the reaction Al(acac)Cl* → Al(acac)* + Cl* on Al/Ir-terminated IrAl(110), acac: acetylacetonate | optB88-vdW//rev-vdW-DF2 (remark: this method puts whole depositions too far uphill) | reaction energy (each species adsorbed separately): 0.51 eV
aniline adsorbed on Si(111), with one H on each top Si atom, coverage 0.87 per nm², intact | ωB97M-V//r2SCAN+rVV10 (remark: not checked against measurements) | adsorption energy (negative if bound): -0.48 eV
ordered In₀.₁₂₅Al₀.₈₇₅N [#8], point defect Ag_In, an ordered alloy | r2SCAN with HSE06 band edges + a polaron self-interaction correction | zero phonon line (electron capture at charge -1): 1.72 eV | relaxation energy (electron capture at charge -1): 0.52 eV | mean phonon energy (electron capture at charge -1): 82 meV | lower bound on the Huang Rhys factor (electron capture at charge -1): 6.3 | classical barrier to nonradiative capture (electron capture at charge -1): 0.69 eV | emission width at 300 K (electron capture at charge -1): 0.51 eV
gaseous CF3CH=CF2⁻, doublet, anion of: 1,1,3,3,3-pentafluoropropene | ωB97X-D3(BJ) | highest Hirshfeld spin population on one F atom: 0.09 | lowest Hirshfeld spin population on one C atom that bears no H: 0.05 | highest Hirshfeld spin population on one C atom that bears no H: 0.53 | Hirshfeld spin population on the CH group: 0.24